First-principles data

Formula & Space group & System & Theory & Volume [Å³ per atom] \\
\hline
W₂CoNi₄Cu & P4/mmm, no. 123 & - & r2SCAN & 11.8 \\
BaZn₂Bi₂ & I4/mmm, no. 139 & uniaxial [110] strain of +1% & r2SCAN & 28.4 \\
Ti₃Mo₃CN₅ & P3m1, no. 156 & - & PET-OMat-S (machine-learned potential) & 10.0 \\
La₂Al₃LuO₉ & P3m1, no. 156 & - & SevenNet-0 (machine-learned potential) & 12.0 \\